DFT results

| Formula | System | Functional | Remark | Electric quadrupole coupling constant C_Q of the O-17 nucleus [MHz] | Quadrupolar asymmetry |
|---|---|---|---|---|---|
| InGaZnO4 (amorphous) | O atom (bonded to 1 In, 2 Ga and 1 Zn; 3.86 Å from the defect) at an O vacancy (charge +2; the missing O was bonded to 1 In, 1 Ga and 1 Zn; nearest metals Ga at 2.1 Å, Zn at 2.1 Å, In at 2.5 Å, Ga at 3.0 Å and Zn at 3.4 Å) | r2SCAN | such values missed their lab check; a learned potential made the glass; the sign means little, as η is near 1 | -2.58 | 0.92 |